First-principles data

1. methylated amorphous SiO2 (a model of SiOCH), with 2.8 Si-CH3 and 1.4 OH per nm², reaction O-H* + Ru(EtCp)2 → O-Ru(EtCp)* + EtCpH (Ru(EtCp)2 = bis(ethylcyclopentadienyl)ruthenium) at a full inhibitor layer of tris(dimethylamino)(methyl)silane (bound by SiMe(NMe2)3 + H* → SiC5H15N2* + C2H7N; 0.7 per nm²), 1.45 nm² cell, gas at 10 Pa: transition-state theory on rev-vdW-DF2//r2SCAN+rVV10 (remark: not checked against measurements; one patch of a glass that a learned potential made; the slab may have a lower form; with estimated vibrations) log₁₀ of the net reaction rate per surface site (s⁻¹) at 150 °C, side reactions ignored -24.9, log₁₀ of the net reaction rate per surface site (s⁻¹) at 250 °C, side reactions ignored -19.3, log₁₀ of the net reaction rate per surface site (s⁻¹) at 350 °C, side reactions ignored -15.7